Computed values

r²SCAN predicts that CaCuSr (Pnma, #62) has an occupied Cu d-band width (central 80% of states) of 0.20 eV. r²SCAN gives BiCuSr (P63/mmc, #194) an occupied Cu d-band width (central 80% of states) of 1.38 eV. r²SCAN predicts that CuGeSr (P63/mmc, #194) has an occupied Cu d-band width (central 80% of states) of 1.29 eV.